DFT results

ωB97M-V//ωB97X-D3(BJ) gives the gas-phase ion-pair dissociation e⁻ + SeHF → SeF⁺ + H⁻ + e⁻ (remark: not checked against measurements) a thermochemical threshold E$_{th}$(0 K) of 12.06 eV. rev-vdW-DF2 gives an ordered monolayer of the thiol C6H5F9S (R-SH → RS* + H*, R = 1H,1H,2H,2H-perfluorohexyl, H* on a surface anion) on bare Cu2O(111) (3.23 molecules per nm², 1 per cell) (remark: this kind of calculation missed its lab check; such changes were mostly too negative; a non-stoichiometric surface may be more stable; includes a rearrangement of the surface) a ΔΦ (vacuum level shift, no band bending) of -0.63 eV. ωB97M-V//r2SCAN+rVV10 predicts that the reaction C6H13S* + H* → HexSH at a full inhibitor layer of hexanethiol (bound by HexSH + OH* → C6H13S* + H2O; 4.2 per nm²) on amorphous HfO2 with 6.7 OH per nm² (1.19 nm² cell) (remark: r2SCAN+rVV10 missed its lab check on layers' densities and losses; one patch of a glass that a learned potential made) has a kinetic barrier of 0.57 eV, a reaction energy before product desorption of 0.21 eV, a reaction energy including product desorption of 1.46 eV and an energy of desorption of the volatile product of 1.26 eV. ωB97M-V//ωB97X-D3(BJ) gives the gas-phase dissociative electron attachment e⁻ + Zr(vinyl)Cl3 → ZrCl3⁻ + C2H3 (remark: not checked against measurements; a ground state's spin is unsure) a thermochemical threshold E$_{th}$(0 K) of 1.97 eV. rev-vdW-DF2 gives the band of the bend of NH bonded to three Al (the higher in wavenumber of 2 such; one mode per cell) at the reacting site after the step N-H* + MoO2Cl2 → N-MoO2Cl* + HCl on AlN(10-10) with NH$_2$ and H coadsorbed one per site on all first-layer Al and N atoms respectively (simulation cell of 0.9 nm²) (remark: not checked against measurements; the product may have lower forms) an infrared intensity I$_⊥$ (per cell, field perpendicular to the surface plane) of 0.3 km/mol. optB88-vdW//r2SCAN+rVV10 predicts that the reaction [C7H5O]* + Hf(NMe2)4 → NMe2* + [C7H5O]Hf(NMe2)3* (Hf(NMe2)4 = tetrakis(dimethylamido)hafnium) at a full inhibitor layer of benzaldehyde (bound by benzaldehyde → C7H5O* + ½ H2; 2.5 per nm²) on clean (0001) surface of ruthenium (supercell area of 1.57 nm²) (remark: not checked against measurements; from a constrained structure, not a true saddle) has an apparent activation energy relative to the separated reactants of 1.30 eV and an energy barrier with respect to the adsorbed state of 2.40 eV. rev-vdW-DF2//r2SCAN+rVV10 gives the reaction N2H4(g) → NH2* + NH2* (dissociative adsorption; NH2 goes to the Ga atom and NH2 to the N atom) at two top atoms that surface each other across a trough (bare Ga and bare N) on clean GaN(10-10) surface (surface supercell of 1.32 nm²) (remark: not checked against measurements) a binding energy before reaction (negative if bound) of -2.01 eV and an E(product) − E(separated reactants) of -1.56 eV. HSE06-D3//r2SCAN+rVV10 gives HfCl4 adsorbed on α-quartz SiO2(10-10) with 7.6 vicinal silanols per nm² (undissociated, 0.76 molecules/nm²) (remark: the same calculation in r2SCAN+rVV10 missed its lab check) an E$_{slab}$+ads − E$_{slab}$ − E$_{ads}$,free of -1.08 eV. scalar-relativistic r2SCAN predicts that a pair of neutral Pb and Bi atoms in vacuum (lowest state found, head-on (180° c.m. scattering), c.m. energies) (remark: not checked against measurements) has a classical turning point at 300 eV of 1.093 angstrom, a classical turning point at 1000 eV of 0.830 angstrom and a classical turning point at 3000 eV of 0.617 angstrom. r2SCAN with HSE06 band edges + a polaron self-interaction correction gives a silver atom occupying a zinc lattice site in ZnSe (remark: less sure for a partly filled d or f shell; may be too deep; the host's gap may be too narrow; this method missed its lab check) a (−/0) level relative to the valence band maximum of 0.75 eV and a (−/0) level's depth below the conduction band minimum of 1.67 eV. As measured, ZnSe (F-43m) has a defect level above the valence band of 431 meV (for Ag, acceptor, approximate value, unstrained ZnSe) and a defect level above the valence band of 430 meV (for Ag, acceptor). r2SCAN gives a Zn atom (bonded to 4 O; 3.68 Å from the defect) at an O vacancy (charge +2; the missing O was bonded to 4 In; nearest metals In at 1.8 Å, In at 2.2 Å, In at 2.2 Å, In at 2.8 Å and In at 3.6 Å) in amorphous In-Ga-Zn oxide (In:Ga:Zn = 5:1:6) (remark: not checked against measurements; a learned potential made the glass; includes a lasting rearrangement of the glass; without the cell's charged background, about 0.2 eV higher per unit of positive charge; with the core hole its sign may differ) a Zn 1s binding energy shift in the initial-state approximation, relative to the Zn mean in the pristine film of 0.25 eV and a ΔE$_B$(Zn 1s, initial state) with respect to the same site in the defect-free cell of 0.11 eV. ωB97X-D3(BJ) predicts that gaseous Hf(N(SiH3)2)Cp2Cl has a molecular dipole moment of 4.09 D. scalar-relativistic ωB97M-V gives a pair of neutral Ar and Rh atoms in vacuum (lowest electronic state found, relative to the separated-atom limit) (remark: not checked against measurements) an interatomic potential energy U(r) at r = 1.2 Å of 46.96 eV, an interatomic potential energy U(r) at r = 1.3 Å of 30.86 eV, an interatomic potential energy U(r) at r = 1.4 Å of 20.29 eV, an interatomic potential energy U(r) at r = 1.5 Å of 13.26 eV, an interatomic potential energy U(r) at r = 1.6 Å of 8.570 eV and an interatomic potential energy U(r) at r = 1.8 Å of 3.096 eV. RPBE//rev-vdW-DF2 gives the reaction Mo(CH3C(CH2)(CH3)N)* → Mo* + CH3C(CH2)(CH3)N* on Mo/Si-terminated tetragonal MoSi2(110) (remark: the saddle has no imaginary mode on a rigid slab) an E$_a$ from the adsorbed reactant of 0.93 eV. transition-state theory on optB88-vdW//r2SCAN+rVV10 predicts that the reaction [C5H14NSi]* + Hf(MeCp)2Me(OMe) → Me* + [C5H14NSi]Hf(MeCp)2(OMe)* (Hf(MeCp)2Me(OMe) = methoxo(methyl)bis(methylcyclopentadienyl)hafnium) at a full inhibitor layer of (dimethylamino)trimethylsilane (bound by SiMe3(NMe2) → SiC5H14N* + ½ H2; 2.0 per nm²) on clean (110) surface of tungsten (1.48 nm² supercell, gas pressure 10 Pa) (remark: not checked against measurements; from a constrained structure, not a true saddle; other bonds change too; with estimated vibrations) has a log10 of the net turnover frequency in s⁻¹ at 150 °C, neglecting competing reactions of -21.8, a log10 of the net turnover frequency in s⁻¹ at 250 °C, neglecting competing reactions of -18.7 and a log10 of the net turnover frequency in s⁻¹ at 350 °C, neglecting competing reactions of -16.5. a collision-limit estimate on r2SCAN-D4//PBE0-D3(BJ) predicts that the gas-phase reaction GaBr3(NCMe) → GaBr3 + MeCN (NCMe: acetonitrile) (remark: not checked against measurements) has a log10 k$_∞$ (s⁻¹), upper bound, 200 °C of 8.6, a log10 k$_∞$ (s⁻¹), upper bound, 300 °C of 10.2 and a log10 k$_∞$ (s⁻¹), upper bound, 400 °C of 11.2.